With LDA, we obtain for MgCd2Cl6 (P-31m) (remark: doubtful: it includes the strain energy of another functional's geometry) an energy of mixing from MgCl2 and CdCl2 in the P-3m1 structure of 5.975 meV/atom.